Calculated properties

Crystal	Symmetry	Theory	Remark	Energy of formation [eV/atom]
Ca2GaAl2	#12	BEEF-vdW	doubtful: it includes the strain energy of another functional's geometry	-0.32
Hf4Zr8AgAu3	#139	r2SCAN meta-GGA	-	-0.28
InGa2Al3P6	C2	r2SCAN+D4	doubtful: it includes the strain energy of another functional's geometry	-0.59
InSn	#141	r2SCAN meta-GGA	-	0.11
Pt5S3Se5Te2	#156	HSE06+D3(BJ)	doubtful: it relaxed to a cell whose proportions differ from the given one's by over 8%	-0.45
Sc2PdZn6	#12	SevenNet-0 (machine-learned potential)	doubtful: it relaxed to a cell whose proportions differ from the given one's by over 8%	-0.42
Ga8P2As4BiSb	#121	PET-MAD-S 1.6 (machine-learned potential)	-	-0.34
Zr6PdSe2	#189	DFT (PBEsol)	-	-0.80